Zr5Ga2C3 (R-3m) by TM -> cell volume per atom 16 A^3/atom
Ba4BiO6 (R-3c), +1.2% biaxial strain in the (10-10) plane by optPBE-vdW -> calculated electronic band gap 0.0 eV
V2CrMo (P4/mmm) by HSE06 hybrid DFT -> wavenumber of the lowest-lying optical phonon at the Brillouin zone centre (negative if imaginary) 231.3 cm-1
Fe5Pt3 (P4/mmm) by r2SCAN meta-GGA -> N(E) within ~0.2 eV of EF 0.785 states/eV per atom, electron spin polarization in an energy window around EF -67.15 %, largest single-site spin moment (m_max) 3.083 Bohr magnetons
double perovskite strontium aluminum tantalate, +1.5% biaxial strain in the (110) plane by GGA-PBEsol -> cell volume per atom 12 A^3/atom
TlSbSe (Cm) by SCAN0 -> calculated electronic band gap 0.9 eV
RhGe (rhodium germanide) (Pnma) by r²SCAN+rVV10 -> N(E) within ~0.2 eV of EF 0.443 states/eV per atom
C3H6N8 (P-1), +2% biaxial strain in the (001) plane, other dimensions held by HISS (remark: doubtful) -> electron effective mass 3.76 m_0
ordered Si0.5Ge0.25Sn0.25 (Pmm2), +1.5% biaxial strain in the (001) plane by r2SCAN meta-GGA -> longest Ge bond length in the first coordination shell 2.612 Å, lattice strain perpendicular to the (001) planes -1.178 %
Hf2CrNi (P4/mmm) by GGA-PBEsol -> longitudinal sound velocity vl (polycrystalline) 4.285 km s⁻¹, polycrystalline shear wave velocity 2.115 km s⁻¹, θD^el 282.7 K
Mg6GeO8 (Fm-3m) by rigid-ion Morse (force field) -> longitudinal sound velocity vl (polycrystalline) 8.327 km s⁻¹, polycrystalline shear wave velocity 4.774 km s⁻¹, θD^el 729.2 K
Pb2TiBiSe6 (R-3), -1% biaxial strain in the (0001) plane by r2SCAN meta-GGA -> a-axis lattice constant 7.251 Å, lattice parameter c 18.67 Å, ρ_calc 6.710 g/cm^3, average nearest-neighbor distance 2.685 Å, minimum distance from Ti to its nearest neighbors 2.562 Å, longest Ti bond length in the first coordination shell 2.562 Å